{"compound": "α-Ga₂O₃", "space_group": "R3̄c, #167", "system": "La replacing Ga (La_Ga)", "method": "HSE06", "remark": "less sure for a partly filled d or f shell; the host's gap may be too narrow", "trap level Et − Ev (+3/+1) [eV]": 0.44, "trap depth Ec − Et (+3/+1) [eV]": 4.20, "trap level Et − Ev (+1/0) [eV]": 0.66, "donor ionization energy (+1/0) [eV]": 3.98}
{"compound": "gas-phase dissociative ionization e⁻ + BF3(thf) → BF2(thf) + F⁺ + 2 e⁻", "system": "thf: tetrahydrofuran", "method": "ωB97M-V//ωB97X-D3(BJ)", "remark": "not checked against measurements", "thermochemical threshold at 0 K [eV]": 24.96}